DFT results

| formula | case | method | remark | result |
|---|---|---|---|---|
| bilayer of WSiGeN4 (N-Si-N-W-N-Ge-N from the bottom) on MoSi2N4 in AbBcBbA CaAbAaC stacking | registry given bottom first, anions in caps, strained to a shared lattice constant a | DFT-LDA | not checked against measurements | energy vs. the AbBcBbA BcCaCcB stacking -0.05 meV per unit cell; d_int (distance between the layers' facing atomic planes) 2.994 Å; electrostatic potential difference (vacuum above minus vacuum below) -695.0 mV; interlayer C-mode frequency (rigid-layer approximation) 15.6 cm-1; interlayer breathing mode of rigid layers 25.2 cm-1 |
| parallel bilayer of WGe2N4 in AbBcBbA AbBcBbA stacking | bottom-up stacking notation, uppercase anions | r²SCAN+rVV10 | not checked against measurements | energy vs. the AbBcBbA BcCaCcB stacking 83.62 meV per unit cell; d_int (distance between the layers' facing atomic planes) 3.453 Å |
| parallel bilayer of MoSi2N4 with its upper layer shifted 5/12 of the cell's long diagonal from AbBcBbA AbBcBbA stacking | at +4% biaxial strain, sites lettered from the bottom, anions in capitals, AbBcBbA BcCaCcB is at 1/3 | r²SCAN+rVV10 | not checked against measurements | energy vs. the AbBcBbA BcCaCcB stacking 9.53 meV per unit cell; d_int (distance between the layers' facing atomic planes) 3.023 Å; electrostatic potential difference (vacuum above minus vacuum below) 132.5 mV |
| bilayer of WSiGeN4 (N-Si-N-W-N-Ge-N from the bottom) in AbBcBbA AbBcBbA stacking | bottom-up stacking notation, uppercase anions | r²SCAN+rVV10 | not checked against measurements | energy vs. the AbBcBbA BcCaCcB stacking 70.10 meV per unit cell; d_int (distance between the layers' facing atomic planes) 3.461 Å; electrostatic potential difference (vacuum above minus vacuum below) -996.2 mV |